Calculated properties

According to r2SCAN with semicore states, an In atom (bonded to 5 O at 2.06 to 2.22 Å) in a-InGaZnO$_{4}$ cooled at a rate of 270 × 10¹² K/s (sample 8, generated by quenching, no defect introduced) (remark: such values missed their lab check, which had only other elements; a learned potential made the glass) has a quadrupole coupling C_Q of ¹¹⁵In of -242 MHz.
At the HSE06 on r2SCAN geometries level, an In atom (bonded to 5 O; to 6 O without the defect; 3.18 Å from the defect) at interstitial H (charge -1; as H on metal; nearest metals Zn at 1.7 Å, In at 2.1 Å, Ga at 2.2 Å, In at 3.2 Å and In at 3.7 Å) in amorphous multicomponent oxide with In, Ga and Zn cations in a mole ratio of 4:1:1 (remark: such values missed their lab check, which had only other elements; a learned potential made the glass; usually not the lowest form at this charge; includes a lasting rearrangement of the glass) shows a quadrupole coupling C_Q of ¹¹⁵In of 209 MHz.